Calculated properties

transition-state theory with Eckart tunneling on r2SCAN-D4//ωB97X-D3(BJ) run on exchange reaction AlF₃(g) + SiCl₄(g) → AlClF₂(g) + SiCl₃F(g) (remark: not checked against measurements) finished: log10 of the rate constant in cm³ molecule⁻¹ s⁻¹ (100 °C, high-pressure limit) = -14.6, log10 of the rate constant in cm³ molecule⁻¹ s⁻¹ (200 °C, high-pressure limit) = -14.5, log10 of the rate constant in cm³ molecule⁻¹ s⁻¹ (300 °C, high-pressure limit) = -14.4, log10 of the rate constant in cm³ molecule⁻¹ s⁻¹ (400 °C, high-pressure limit) = -14.3
transition-state theory with Eckart tunneling on r2SCAN-D4//ωB97X-D3(BJ) run on protonolysis reaction PtCl₂(CO)₂(g) + CH₃OH(g) → Pt(CH₃O)Cl(CO)₂(g) + HCl(g) (remark: the same calculation in ωB97M-V missed its lab check on rates; one step's saddle wasn't found in DFT) finished: log10 of the rate constant in cm³ molecule⁻¹ s⁻¹ (100 °C, high-pressure limit) = -28.5, log10 of the rate constant in cm³ molecule⁻¹ s⁻¹ (200 °C, high-pressure limit) = -25.5, log10 of the rate constant in cm³ molecule⁻¹ s⁻¹ (300 °C, high-pressure limit) = -23.5, log10 of the rate constant in cm³ molecule⁻¹ s⁻¹ (400 °C, high-pressure limit) = -22.1